An In atom (neighbours O at 2.06, 2.07 and 2.07 Å; nearest metal Ga at 3.05 Å; 1.63 Å from the defect) with the most spin in its sphere at an O vacancy (charge +1; the missing O was bonded to 2 In and 1 Ga; nearest metals In at 1.6 Å, Ga at 1.9 Å, Zn at 2.5 Å, In at 2.8 Å and Ga at 3.0 Å) in amorphous InGaZnO4 of low density (4.75 g/cm³) was studied in r²SCAN (remark: not checked against measurements; a learned potential made the glass; this method's Ga and In couplings were 30 to 70% too small in two measured radicals; the isotropic part lacks core polarization; this form is never the stable one in HSE06), where its isotropic ¹¹⁵In hyperfine coupling equals 1865 MHz, its principal ¹¹⁵In hyperfine value (smallest in size) equals 1774 MHz, its principal ¹¹⁵In hyperfine value (middle in size) equals 1783 MHz and its principal ¹¹⁵In hyperfine value (largest in size) equals 2039 MHz.
An In atom (neighbours O at 2.09, 2.14, 2.15, 2.17, 2.21 and 2.27 Å; nearest metal Ga at 3.00 Å; 5.32 Å from the defect) at an O vacancy holding one H (charge 0; as H on metal; the missing O was bonded to 2 Ga and 1 Zn; nearest metals Ga at 1.8 Å, Ga at 2.0 Å, Zn at 2.1 Å, Ga at 2.9 Å and Ga at 3.6 Å) in amorphous In-Ga-Zn oxide (In:Ga:Zn = 1:4:1) was studied in r²SCAN (remark: not checked against measurements; a learned potential made the glass; it may ionize in a larger cell; this method's Ga and In couplings were 30 to 70% too small in two measured radicals; the isotropic part lacks core polarization; this form is never the stable one in HSE06), where its isotropic ¹¹⁵In hyperfine coupling equals 146 MHz, its principal ¹¹⁵In hyperfine value (smallest in size) equals 145 MHz, its principal ¹¹⁵In hyperfine value (middle in size) equals 145 MHz and its principal ¹¹⁵In hyperfine value (largest in size) equals 150 MHz.
Within HSE06 on r²SCAN geometries, an In atom (neighbours O at 2.05, 2.13, 2.18, 2.19 and 2.19 Å; nearest metal In at 3.03 Å; 2.13 Å from the defect) at an O vacancy (charge +1; the missing O was bonded to 3 In; nearest metals In at 2.0 Å, In at 2.1 Å, In at 2.9 Å, In at 3.2 Å and In at 3.7 Å) in amorphous In-Zn oxide (In:Zn = 2:1) (remark: not checked against measurements; a learned potential made the glass; it may ionize in a larger cell; this method's Ga and In couplings were 30 to 70% too small in two measured radicals; the isotropic part lacks core polarization; this form is never the stable one in HSE06) is found to have an isotropic ¹¹⁵In hyperfine coupling of 383 MHz, a principal ¹¹⁵In hyperfine value (smallest in size) of 375 MHz, a principal ¹¹⁵In hyperfine value (middle in size) of 376 MHz and a principal ¹¹⁵In hyperfine value (largest in size) of 397 MHz.
Within LAK on r²SCAN geometries, an In atom (neighbours O at 2.08, 2.09, 2.14, 2.19 and 2.43 Å; nearest metal Ga at 3.33 Å; 3.09 Å from the defect) at interstitial H (charge 0; as H on metal; nearest metals Ga at 2.1 Å, Ga at 2.2 Å, Ga at 2.9 Å, Ga at 2.9 Å and In at 3.1 Å) in amorphous In-Ga oxide (In:Ga = 1:5) (remark: a learned potential made the glass; the structure isn't a minimum in HSE06; the isotropic part lacks core polarization; this form is never the stable one in HSE06) is found to have an isotropic ¹¹⁵In hyperfine coupling of -51.1 MHz, a principal ¹¹⁵In hyperfine value (smallest in size) of -49.2 MHz, a principal ¹¹⁵In hyperfine value (middle in size) of -49.5 MHz and a principal ¹¹⁵In hyperfine value (largest in size) of -54.6 MHz.
Within LAK on r²SCAN geometries, an In atom (neighbours O at 2.01, 2.04, 2.12, 2.23 and 2.31 Å; nearest metal In at 3.27 Å; 2.28 Å from the defect) at an O vacancy (charge +1; the missing O was bonded to 3 In; nearest metals In at 2.0 Å, In at 2.1 Å, In at 2.3 Å, In at 3.3 Å and Ga at 3.6 Å) in amorphous multicomponent oxide with In, Ga and Zn cations in a mole ratio of 3:1:1 (remark: not checked against measurements; a learned potential made the glass; it may ionize in a larger cell; the isotropic part lacks core polarization; this form is never the stable one in HSE06) is found to have an isotropic ¹¹⁵In hyperfine coupling of 126 MHz, a principal ¹¹⁵In hyperfine value (smallest in size) of 120 MHz, a principal ¹¹⁵In hyperfine value (middle in size) of 122 MHz and a principal ¹¹⁵In hyperfine value (largest in size) of 135 MHz.
An In atom (neighbours O at 2.10, 2.12, 2.14, 2.20, 2.23 and 2.27 Å; nearest metal In at 3.07 Å; 4.95 Å from the defect) at an O vacancy (charge +1; the missing O was bonded to 1 Ga and 3 Zn; nearest metals Ga at 1.6 Å, Zn at 2.0 Å, Zn at 2.1 Å, Zn at 2.3 Å and Zn at 3.3 Å) in amorphous multicomponent oxide with In, Ga and Zn cations in a mole ratio of 1:1:2 was studied in LAK on r²SCAN geometries (remark: not checked against measurements; a learned potential made the glass; the isotropic part lacks core polarization; this form is never the stable one in HSE06), where its isotropic ¹¹⁵In hyperfine coupling equals 48.5 MHz, its principal ¹¹⁵In hyperfine value (smallest in size) equals 46.3 MHz, its principal ¹¹⁵In hyperfine value (middle in size) equals 46.3 MHz and its principal ¹¹⁵In hyperfine value (largest in size) equals 52.9 MHz.
Within LAK on r²SCAN geometries, an In atom (neighbours O at 2.13, 2.13, 2.17, 2.23, 2.30 and 2.51 Å; nearest metal In at 3.16 Å; 5.2 Å from the defect) at an O vacancy (charge +1; the missing O was bonded to 4 In; nearest metals In at 2.0 Å, In at 2.4 Å, In at 2.6 Å, In at 2.6 Å and Zn at 3.3 Å) in amorphous multicomponent oxide with In, Ga and Zn cations in a mole ratio of 5:1:3 (remark: not checked against measurements; a learned potential made the glass; it may ionize in a larger cell; the isotropic part lacks core polarization) is found to have an isotropic ¹¹⁵In hyperfine coupling of 97.0 MHz, a principal ¹¹⁵In hyperfine value (smallest in size) of 95.0 MHz, a principal ¹¹⁵In hyperfine value (middle in size) of 95.0 MHz and a principal ¹¹⁵In hyperfine value (largest in size) of 101 MHz.
Within LAK on r²SCAN geometries, an In atom (neighbours O at 2.03, 2.16, 2.28 and 2.40 Å; nearest metal Ga at 3.04 Å; 1.73 Å from the defect) with the most spin in its sphere at an O vacancy holding one H (charge 0; as H on metal; the missing O was bonded to 2 In and 1 Ga; nearest metals In at 1.7 Å, In at 2.0 Å, Ga at 2.2 Å, Zn at 3.4 Å and Zn at 3.5 Å) in amorphous multicomponent oxide with In, Ga and Zn cations in a mole ratio of 1:3:2 (remark: not checked against measurements; a learned potential made the glass; the isotropic part lacks core polarization; this form is never the stable one in HSE06) is found to have an isotropic ¹¹⁵In hyperfine coupling of 4722 MHz, a principal ¹¹⁵In hyperfine value (smallest in size) of 4624 MHz, a principal ¹¹⁵In hyperfine value (middle in size) of 4627 MHz and a principal ¹¹⁵In hyperfine value (largest in size) of 4915 MHz.
An In atom (neighbours O at 2.11, 2.13, 2.15, 2.21 and 2.30 Å; nearest metal Ga at 3.04 Å; 2.28 Å from the defect) at an O vacancy (charge +1; the missing O was bonded to 2 In and 2 Zn; nearest metals In at 2.1 Å, Zn at 2.2 Å, In at 2.3 Å, Zn at 2.5 Å and Zn at 3.5 Å) in amorphous multicomponent oxide with In, Ga and Zn cations in a mole ratio of 2:1:1 was studied in LAK on r²SCAN geometries (remark: not checked against measurements; a learned potential made the glass; it may ionize in a larger cell; the isotropic part lacks core polarization; this form is never the stable one in HSE06), where its isotropic ¹¹⁵In hyperfine coupling equals 693 MHz, its principal ¹¹⁵In hyperfine value (smallest in size) equals 670 MHz, its principal ¹¹⁵In hyperfine value (middle in size) equals 670 MHz and its principal ¹¹⁵In hyperfine value (largest in size) equals 740 MHz.
Within LAK on r²SCAN geometries, an In atom (neighbours O at 2.09, 2.11, 2.12, 2.13 and 2.21 Å; nearest metal Zn at 2.98 Å; 3.13 Å from the defect) at interstitial H (charge 0; as H on metal; nearest metals Zn at 1.8 Å, Zn at 1.8 Å, Ga at 3.1 Å, In at 3.1 Å and Zn at 3.2 Å) in amorphous multicomponent oxide with In, Ga and Zn cations in a mole ratio of 1:1:4 (remark: a learned potential made the glass; the structure isn't a minimum in HSE06; the isotropic part lacks core polarization; this form is never the stable one in HSE06) is found to have an isotropic ¹¹⁵In hyperfine coupling of -63.7 MHz, a principal ¹¹⁵In hyperfine value (smallest in size) of -61.9 MHz, a principal ¹¹⁵In hyperfine value (middle in size) of -62.6 MHz and a principal ¹¹⁵In hyperfine value (largest in size) of -66.6 MHz.
An In atom (neighbours O at 2.14, 2.17, 2.17, 2.21 and 2.26 Å; nearest metal Zn at 3.14 Å; 2.0 Å from the defect) with the most spin in its sphere at an O vacancy (charge +1; the missing O was bonded to 2 In and 2 Zn; nearest metals In at 2.0 Å, Zn at 2.4 Å, In at 2.5 Å, Zn at 2.7 Å and Zn at 2.8 Å) in amorphous In-Zn mixed oxide with a molar In-to-Zn ratio of 1:3 was studied in r²SCAN (remark: not checked against measurements; a learned potential made the glass; it may ionize in a larger cell; this method's Ga and In couplings were 30 to 70% too small in two measured radicals; the isotropic part lacks core polarization; this form is never the stable one in HSE06), where its isotropic ¹¹⁵In hyperfine coupling equals 1970 MHz, its principal ¹¹⁵In hyperfine value (smallest in size) equals 1912 MHz, its principal ¹¹⁵In hyperfine value (middle in size) equals 1917 MHz and its principal ¹¹⁵In hyperfine value (largest in size) equals 2080 MHz.
An In atom (neighbours O at 2.15, 2.17, 2.18, 2.20, 2.22 and 2.25 Å; nearest metal Zn at 2.98 Å; 4.58 Å from the defect) at interstitial H (charge 0; as H on metal; nearest metals Zn at 1.8 Å, Ga at 2.6 Å, Zn at 2.8 Å, In at 2.8 Å and In at 3.1 Å) in amorphous multicomponent oxide with In, Ga and Zn cations in a mole ratio of 4:2:3 was studied in LAK on r²SCAN geometries (remark: a learned potential made the glass; the structure isn't a minimum in HSE06; the isotropic part lacks core polarization; this form is never the stable one in HSE06), where its isotropic ¹¹⁵In hyperfine coupling equals 59.9 MHz, its principal ¹¹⁵In hyperfine value (smallest in size) equals 54.4 MHz, its principal ¹¹⁵In hyperfine value (middle in size) equals 55.0 MHz and its principal ¹¹⁵In hyperfine value (largest in size) equals 70.4 MHz.